Q: What does r2SCAN meta-GGA give for Pd at the Cu Σ11 (332) symmetric tilt GB with [1-10] tilt axis (fcc) (solute on the most highly compressed Cu site, 1.20 nm² of boundary per solute atom) (remark: this method missed its lab check)?
A: The solute segregation energy, referenced to a substitutional site in bulk Cu (negative values favour segregation) is 0.01 eV.